Calculated properties

compound, system, functional, result
first transition state in the aqueous cleavage of the Si-As bond of SiH2(OH)-AsH2 (a cluster model of arsenic-doped silicon) by F⁻ with NH4⁺, "3 further explicit waters, etchant at 1 mol/L, its parts already together, associative path; at this point: Si-F forms", ωB97M-V/SMD//B3LYP-D4, Si-As WBO (bond to leaving group) 0.93; IAO net charge q(Si) of the central atom 0.99 e; intrinsic atomic orbital (IAO) charge of the departing arsenic -0.13 e; Si-F WBO (bond being formed) 0.20
second transition state in the aqueous cleavage of the Si-As bond of SiF3-AsH2 (a cluster model of arsenic-doped silicon) by HF, "3 further explicit waters, etchant at 1 mol/L, associative path; at this point: Si-O forms", ωB97M-V/SMD//B3LYP-D4, Si-As WBO (bond to leaving group) 0.84; IAO net charge q(Si) of the central atom 1.76 e; intrinsic atomic orbital (IAO) charge of the departing arsenic -0.16 e; Si-O WBO (bond being formed) 0.09
second transition state in the aqueous oxidation of the Si-As bond of SiF3-AsH2 (a cluster model of arsenic-doped silicon) by H2O2, "3 further explicit waters, etchant at 1 mol/L, multistep oxidation; at this point: As-O forms, Si-As breaks, O-O breaks and H transfer", ωB97M-V/SMD//B3LYP-D4, Si-As WBO (bond to leaving group) 0.68; IAO net charge q(Si) of the central atom 1.79 e; intrinsic atomic orbital (IAO) charge of the departing arsenic -0.17 e